formula; symmetry; functional; result
NbInPb; Cmcm, #63; r²SCAN+SOC; density of states within about 0.2 eV of the Fermi energy 0.333 states/eV per atom
Mo2VC; P63/mmc; DFT-PBEsol; "density of states within about 0.2 eV of the Fermi energy 0.776 states/eV per atom; spin polarisation in the vicinity of the Fermi level 1.04 %; maximum site-projected spin moment 0.662 Bohr magnetons"
MgSc2O; R3m; mBEEF; "density of states within about 0.2 eV of the Fermi energy 0.683 states/eV per atom; average Fermi velocity 2.965 10⁵ m/s"
LaPt3Zn2; P6/mmm, #191; vdW-DF-cx; density of states within about 0.2 eV of the Fermi energy 0.367 states/eV per atom